Simulation summary

At the DFT-PBEsol level, AuTe2Cl [Cmcm] (r2SCAN structure, axes a < c < b) (remark: without dispersion, so weakly bound layers or chains may lie too far apart; its Fermi surface is small, so slight doping could change this greatly) shows a mean Fermi velocity of 4.96 ×10⁵ m/s.

At the RPBE//rev-vdW-DF2 level, the reaction cyclo[CCH(O)CHCHCHCH2]* + O* → cyclo[CCH(O)CHCHCHCH]* + OH* on Rh(211) shows an activation barrier from the separately adsorbed reactants of 1.52 eV.

According to LAK + Landauer transport, chlorine at the Σ5 [001](210) symmetrical tilt grain boundary in fcc copper (substituting for Cu, 1.17 solute atoms per nm²) (remark: the same calculation in r2SCAN missed its lab check on pure metals' clean boundaries; may not be converged) has a specific resistance added to the clean boundary's of 0.178 fΩ m², a specific resistance of 0.323 fΩ m², a mean electron reflection probability of 27.2 % and a Landauer conductance per area of 0.8409 ×10¹⁵ S/m².

At the DD-PBE0 on HSE06 geometries level, Sb_{Si} in sinoite (Si2N2O) (charge 0, spin 1/2, about C1 symmetry, nucleus: Si with 1 O at 1.64 Å and 3 N at 1.71 to 1.73 Å, 3.09 Å from the atom with the most spin) (remark: the isotropic part lacks core polarization) shows an isotropic ²⁹Si hyperfine coupling a of 10.5 MHz and an axial ²⁹Si hyperfine coupling b (A∥ = a + 2b) of -0.90 MHz.

At the transition-state theory on ωB97M(2)//PBE0-D3(BJ) level, the gas-phase reaction Mn(EtCp)2 + HF → Mn(EtCp)F + EtCpH (remark: not checked against measurements; a ground state's spin is unsure; the products need a change of spin; the barrier from the reactants' complex may be much higher) shows a log10 of the rate per molecule in s⁻¹ under 100 Pa of the co-reactant (200 °C) of -13.4, a log10 of the rate per molecule in s⁻¹ under 100 Pa of the co-reactant (300 °C) of -10.5 and a log10 of the rate per molecule in s⁻¹ under 100 Pa of the co-reactant (400 °C) of -8.4.

According to r²SCAN-D4//ωB97X-D3(BJ), gas-phase negative ion formation via e⁻ + SiBr3I → SiBr3 + I⁻ (remark: not checked against measurements) has a thermochemical threshold energy at 0 K of -0.18 eV.

According to DD-PBE0 on r²SCAN+rVV10 geometries, anatase TiO2 with 1 Al for Ti and 1 Cl for O in 8 formula units (lowest arrangement found, stress-free, space group P1) (remark: not checked against measurements) has a calculated band gap of 3.65 eV.

At the DFT-r2SCAN level, the 18 In atoms in amorphous 1:1:2 indium-gallium-zinc oxide (defect-free, quenched sample 1) (remark: not checked against measurements; a learned potential made the glass) shows a mean initial-state In 1s binding-energy shift (of the 5 bonded to 5 O, relative to the mean of all) of 0.01 eV and a mean initial-state In 1s binding-energy shift (of the 11 bonded to 6 O, relative to the mean of all) of -0.08 eV.

According to ωB97M-V//ωB97X-D3(BJ), the gas-phase dissociation MoEtCl⁻ (rearranged) → MoCl⁻ + C2H5 (remark: not checked against measurements; a ground state's spin is unsure) has a dissociation energy at 0 K of 2.40 eV.

At the PBE0-D3(BJ)//ωB97X-D3(BJ) level, an intermediate of the gas-phase ligand exchange TaCl5 + BH3 → TaHCl4 + BH2Cl (singlet, with both the old and the new bonds) (remark: not checked against measurements) shows an enthalpy at 298 K relative to the separated reactants of -84.3 kJ/mol.

According to LAK + Boltzmann transport, a single F adatom per surface supercell on Al-terminated θ-phase CuAl2(110) (cut with its top layer 1.35 Å above the next (Al) layer, termination variant 1, 163 Å² surface cell) (remark: the same calculation in r2SCAN missed its lab check on pure metals) has a diffuseness 1 - p of electron scattering (share of drift momentum lost, 0 if specular) of 0.486, an added resistivity times thickness per surface of a thick film (averaged over current directions) of 6.53 μΩ cm nm, an added resistivity times thickness per surface of a thick film (current along [001]) of 5.46 μΩ cm nm, an added resistivity times thickness per surface of a thick film (current along [1-10]) of 7.59 μΩ cm nm, a diffuse-scattering cross-section per defect of 15.4 Å² and a rise in resistivity times thickness over the clean surface's, scaled to one defect per nm² of 2.07 μΩ cm nm.

At the optB88-vdW//r²SCAN+rVV10 level, the reaction Ru(C6H6)(chd) → Ru(C6H6)* + chd (Ru(C6H6)(chd) = (benzene)(1,3-cyclohexadiene)ruthenium) on H/Si(100)-(2×1) at one H per dimer atom (1.18 nm² cell) (remark: not checked against measurements) shows a reaction energy (from the separated reactants to the separated products) of 0.21 eV.

According to LAK on r²SCAN geometries, an O atom (bonded to 1 In, 1 Ga and 1 Zn; 2.74 Å from the defect) at an O vacancy holding two H (charge +2; as one H on metal and a hydroxyl; the missing O was bonded to 2 In and 1 Ga; nearest metals Ga at 1.8 Å, In at 2.2 Å, In at 2.4 Å, Ga at 3.4 Å and Zn at 3.5 Å) in amorphous In-Ga-Zn oxide (In:Ga:Zn = 3:1:2) (remark: such values missed their lab check; a learned potential made the glass) has a quadrupole coupling C_Q of ¹⁷O of 4.65 MHz.

According to rev-vdW-DF2, AlCl adsorbed on Mo(321) (remark: this method missed its lab check) has an adsorption energy (negative if bound) of -3.62 eV and a formation energy (against Al(s), HCl(g) and H2(g)) of -3.23 eV.

At the PBE0-D3(BJ)//ωB97X-D3(BJ) level, gaseous ZrI⁺ (triplet, cation of: zirconium monoiodide) (remark: the singlet is spin-contaminated, so the true gap is probably about twice this) shows an electronic energy of the singlet relative to the triplet of 0.21 eV.

At the HSE06+rVV10 on r²SCAN+rVV10 geometries level, single W atom on Se-deficient freestanding monolayer 1T-HfSe2, with a closest pair of Se atoms removed from the top and bottom surfaces (remark: not checked against measurements; may not be converged; the empty opening is metastable; assumes that the spin changes freely) shows a barrier to pass through the sheet from where it lands of 1.18 eV.

At the DD-PBE0 on HSE06 geometries level, the (H_{i}–Cl_{C}) defect complex in 4H-SiC (4H polytype, charge +1, spin 1/2, on the quasi-cubic site of C, about C1 symmetry, nucleus: Si with 4 C at 1.87 to 1.90 Å, 3.31 Å from the atom with the most spin) (remark: the isotropic part lacks core polarization) shows an isotropic ²⁹Si hyperfine coupling a of -62.4 MHz and an axial ²⁹Si hyperfine coupling b (A∥ = a + 2b) of -2.50 MHz.

According to ωB97M-V//ωB97X-D3(BJ), the gas-phase ion-pair formation e⁻ + RuCpEt → RuEt⁺ (rearranged) + Cp⁻ + e⁻ (remark: not checked against measurements) has a thermochemical threshold energy at 0 K of 8.97 eV.

According to r²SCAN+rVV10, ZrCl4 adsorbed on amorphous HfO2 with 6.7 F per nm² (coverage 0.84 per nm², intact) (remark: not checked against measurements; one small patch, and a learned potential made the glass; the surface is metastable, as it has a lower form; a bond of the surface opens) has an adsorption energy (negative if bound) of -2.28 eV.

According to ωB97M-V//r²SCAN+rVV10, SiHMe3 adsorbed on a free monolayer of MoS2, with one top S in 16 missing (coverage 0.72 per nm², intact) (remark: not checked against measurements) has an adsorption energy (negative if bound) of -0.50 eV.

According to r²SCAN-D4//ωB97X-D3(BJ), the gas-phase protolysis TiCpCl3 + HCOOH → Ti(HCOO)CpCl2 + HCl (remark: the same calculation in ωB97M-V missed its lab check on activation energies; the saddle lies below the separated products) has an activation enthalpy at 298 K (from separated reactants, singlet path) of 15.1 kJ/mol.

At the DFT-r2SCAN level, H_{i} in hexagonal GeO2 (charge +1) shows a Bader charge of Ge (one atom 3.0 Å from the defect's centre) of 2.51 e, a Bader charge of O (mean over 2 atoms 3.1 Å from the defect's centre) of -1.27 e, a Bader charge of Ge (one atom 3.1 Å from the defect's centre) of 2.51 e, a Bader charge of O (mean over 2 atoms 3.3 Å from the defect's centre) of -1.25 e, a Bader charge of O (one atom 3.4 Å from the defect's centre) of -1.25 e and a Bader charge of Ge (one atom 3.4 Å from the defect's centre) of 2.52 e.

According to scalar-relativistic ωB97M-V, a pair of neutral I and Os atoms in vacuum (lowest electronic state found, head-on collision, by centre-of-mass energy) (remark: not checked against measurements) has a distance of closest approach (at 300 eV) of 1.016 Å, a distance of closest approach (at 1000 eV) of 0.760 Å and a distance of closest approach (at 3000 eV) of 0.560 Å.

At the HSE06 on r²SCAN+rVV10 geometries level, BaSnO3 with the perovskite structure ((001) film at +3% biaxial strain, space group Fmmm) (remark: not checked against measurements; its symmetry isn't settled) shows a calculated band gap of 2.09 eV.